Calculated properties

A substitutional Bi impurity at the Ca site (BiCa) in KCaCl3 (#63) (substitution level 1/6) was studied in SOGGA11 (remark: doubtful: it includes the strain energy of another functional's geometry), where its ΔE_sub equals 5.53 eV.